Within r2SCAN+SOC, Al substituting for Ga (site 2 of 2) in Sc9Ga3O2 (P-3m1) (1 in 6) is found to have a substitution energy of 0.3 eV.
Within DFT (PBEsol), the Cu_Zn defect in Nb6WZn (I4/mmm) (1 in 4) is found to have a substitution energy of 0.3 eV.